DFT results

| Crystal | Symmetry | Case | Method | Remark | D(E) averaged from about 0.2 eV below to about 0.2 eV above EF [states/eV per atom] |
|---|---|---|---|---|---|
| trigonal Nb3CoNi2Si3 | P3m1 | -0.5% equibiaxial strain in (0001) | v2-sregTM | doubtful: the average over energy may be far from the value at the Fermi level itself, and can even change the other way | 0.525 |